Sm2MnTiO6 (space group P21/c), at T = 600 K / r2SCAN+U / lattice contribution to the thermal conductivity parallel to a: 2.2 W/(m·K) / LTC along the b-axis: 2.1 W/(m·K) / c-axis phonon thermal conductivity k_ph: 2.1 W/(m·K)